DFT results

LiCo2P3O10 (P2_1/m) was studied in r2SCAN+U, where its computed E_gap equals 3.6 eV.

Within PBEsol, harmonic, rubidium chromate (C2/m) is found to have a lowest non-acoustic phonon frequency at Γ using the PBEsol functional (negative values denote imaginary modes) of 46 cm^-1, an ω_max(Γ) (PBEsol, no NAC) of 919 cm^-1, a PBEsol frequency of the softest cell-doubling mode (negative values denote imaginary modes) of 16 cm^-1, a PBEsol frequency of the most unstable phonon mode (negative, or 0 if no mode is unstable) of 0 cm^-1, an upper edge of the PBEsol phonon spectrum of 955 cm^-1 and an average phonon frequency (PBEsol) of 318 cm^-1.

Hg2OI (P2/m) was studied in HSE06 hybrid DFT, where its computed E_gap equals 2.4 eV.

RbNiI3 (P63/mmc) was studied in r2SCAN+rVV10, where its formation energy equals -0.9 eV atom⁻¹.

Within r2SCAN+rVV10, CsAg3TiO4 (P-43m) is found to have a ρ of 5.19 g/cm³, a decomposition energy ΔEd (compound minus competing phases) of 227 meV per atom and an E_coh of 4.29 eV atom⁻¹.

Y2NiFeO6 (P2_1/c) was studied in r2SCAN+U, where its ρ equals 5.88 g/cm³.

MgHgSn2F6 (C2/c) was studied in r2SCAN meta-GGA, where its formation energy equals -2.5 eV atom⁻¹.

Be7O6F2 (Cm) was studied in r2SCAN meta-GGA, where its volume per atom equals 8 Å^3/atom.